Ga6Al4As3NP6 (space group C2) by r²SCAN → mean bond length at the N site for 4-fold coordination 2.022 angstrom, mean bond length at the As site for 4-fold coordination 2.433 angstrom
Ga₃AlN₃As (space group Pm, no. 6) by r²SCAN → mean bond length at the N site for 4-fold coordination 2.002 angstrom
Zn4Sn4PNAs6 (space group P1) by PBEsol → mean bond length at the N site for 4-fold coordination 2.112 angstrom